First-principles data

HfO2(-111) (monoclinic, hydroxylated, terminal OH 2.3/nm², bridging OH 2.3/nm²), HfCl4 adsorbed on a full inhibitor layer of aniline (bound by aniline + OH* → C6H6N* + H2O; 4.6 per nm²), less one molecule per cell,, 1.31 nm² cell, gas at 10 Pa
functional: transition-state theory on rev-vdW-DF2//r2SCAN+rVV10
remark: not checked against measurements; with estimated vibrations
log10(equilibrium coverage) of the molecularly adsorbed species at 250 °C, as a fraction of sites and with reactions neglected: -9.9